First-principles data

cubic carbon (No. 227), cleavage fracture along a (111) sheet of H_i defects, 18.24 H per nm² or 1 per primitive cell of the plane, neutral cell, cut between atomic planes 1.54 Å apart / DFT-r2SCAN (remark: not checked against measurements; the electronic state may change as the cut opens; the guests by themselves already part the crystal) / ideal cleavage strength (rigid separation) 0.95 GPa / relative change in maximum cleavage stress compared with the pristine crystal -99.1 %
hexagonal silicon carbide (No. 186), cleavage along the (0001) plane, 4H polytype, cut between atomic planes 1.89 Å apart, with Si outermost on one side and C on the other / DFT-r2SCAN (remark: not checked against measurements) / ideal cleavage strength (rigid separation) 57.3 GPa / crack opening at the maximum of the traction–separation curve 0.52 Å